methyl-terminated amorphous SiO2 with residual OH (2.8 Si-CH3 and 1.4 OH per nm²), a model of SiOCH, reaction OctSH → C8H17S* + H* (by S-H scission, opening one of the surface's Si-O bonds; OctSH = 1-octanethiol), 2.90 nm² periodic slab, gas held at 10 Pa by transition-state theory on optB88-vdW//r2SCAN+rVV10 (remark: r2SCAN+rVV10 missed its lab check on sticking probabilities; one patch of a glass that a learned potential made; the product can fall back, so it assumes a further step that takes 1 s; the slab may have a lower form) => log10 of the site-normalized net reaction rate in s⁻¹ at 150 °C, with competing channels neglected -8.9, log10 of the site-normalized net reaction rate in s⁻¹ at 250 °C, with competing channels neglected -10.2, log10 of the site-normalized net reaction rate in s⁻¹ at 350 °C, with competing channels neglected -11.0, log10 of the site-normalized net reaction rate in s⁻¹ at 450 °C, with competing channels neglected -11.6
bare Ru(0001) surface, reaction Ru(dmbd)(CO)3 → C9H9O3Ru* + H* (by C-H scission; Ru(dmbd)(CO)3 = tricarbonyl(2,3-dimethylbutadiene)ruthenium) at a full inhibitor layer of acetic acid (bound by AcOH → C2H3O2* + ½ H2; 7.6 per nm²), less one molecule per cell,, 1.57 nm² periodic slab, gas held at 10 Pa by transition-state theory on r2SCAN+rVV10 (remark: not checked against measurements; a product has no bond to the surface, and might desorb; assumes that the H is carried off; with estimated vibrations) => log10 of the site-normalized net reaction rate in s⁻¹ at 150 °C, with competing channels neglected -21.0, log10 of the site-normalized net reaction rate in s⁻¹ at 250 °C, with competing channels neglected -17.5, log10 of the site-normalized net reaction rate in s⁻¹ at 350 °C, with competing channels neglected -15.1
a-Si3N4 with an areal density of 4.3 per nm² for NH2 and 4.3 per nm² for NH, reaction [C6H4N3]* + Hf(NMe2)4 → NMe2* + [C6H4N3]Hf(NMe2)3 (Hf(NMe2)4 = tetrakis(dimethylamido)hafnium) at a full inhibitor layer of benzotriazole (bound by benzotriazole + NH2* → C6H4N3* + NH3; 3.4 per nm²), less one molecule per cell,, 1.16 nm² periodic slab, gas held at 10 Pa by transition-state theory on ωB97M-V//r2SCAN+rVV10 (remark: not checked against measurements; from a constrained structure, not a true saddle; its edge-sharing tetrahedra may be unusually reactive; one patch of a glass that a learned potential made; the slab has a lower form; the top may be a constrained point on the way into the layer; with estimated vibrations) => log10 of the site-normalized net reaction rate in s⁻¹ at 150 °C, with competing channels neglected -13.6, log10 of the site-normalized net reaction rate in s⁻¹ at 250 °C, with competing channels neglected -12.3, log10 of the site-normalized net reaction rate in s⁻¹ at 350 °C, with competing channels neglected -11.4
bare W(110) surface, reaction [C5H14NSi]* + MoCp2H2 → H* + [C5H14NSi]MoH(C5H5)2* (MoCp2H2 = bis(cyclopentadienyl)dihydridomolybdenum) at a full inhibitor layer of (dimethylamino)trimethylsilane (bound by SiMe3(NMe2) → SiC5H14N* + ½ H2; 2.0 per nm²), 1.48 nm² periodic slab, gas held at 10 Pa by transition-state theory on r2SCAN+rVV10 (remark: not checked against measurements; a structure isn't fully relaxed; from a constrained structure, not a true saddle; the final products' energy is unknown; with estimated vibrations) => log10 of the site-normalized net reaction rate in s⁻¹ at 150 °C, with competing channels neglected -43.8, log10 of the site-normalized net reaction rate in s⁻¹ at 250 °C, with competing channels neglected -35.6, log10 of the site-normalized net reaction rate in s⁻¹ at 350 °C, with competing channels neglected -30.1
amorphous Al2O3 with 7.2 OH/nm², reaction Mo(cht)(CO)3 → Mo(cht)(CO)2* + CO (Mo(cht)(CO)3 = tricarbonyl(cycloheptatriene)molybdenum) at a full inhibitor layer of acetic acid (bound by AcOH + OH* → C2H3O2* + H2O; 5.4 per nm²), 1.11 nm² periodic slab, gas held at 10 Pa by transition-state theory on r2SCAN+rVV10 (remark: not checked against measurements; a surface atom is drawn up, over an unknown barrier; from a constrained structure, not a true saddle; one patch of a glass that a learned potential made; the final products' energy is unknown; the reference layer relaxed to a lower form; the slab has a lower form; with estimated vibrations) => log10 of the site-normalized net reaction rate in s⁻¹ at 150 °C, with competing channels neglected -38.5, log10 of the site-normalized net reaction rate in s⁻¹ at 250 °C, with competing channels neglected -31.6, log10 of the site-normalized net reaction rate in s⁻¹ at 350 °C, with competing channels neglected -26.8